Computed values

Q: What does PBE+D3(BJ) give for HfCl4 [P2/c] (+0.5% uniaxial strain along [001])?
A: The maximum distance from Cl to its first-shell neighbors is 2.646 Å and the average lateral strain is -0.130 %.